DFT results

DD-PBE0 on HSE06 geometries predicts that a Sn dopant on a Ga site next to a Ga vacancy defect in GaAs (charge 0, spin 1, about Cs symmetry, nucleus: As with 3 Ga at 2.44 to 2.46 Å, with the most spin) (remark: probably depends on the cell's size; the isotropic part lacks core polarization) has an isotropic hyperfine coupling to arsenic-75 of 137 MHz and a ⁷⁵As anisotropic hyperfine constant b (A∥ = a + 2b) of 51.3 MHz.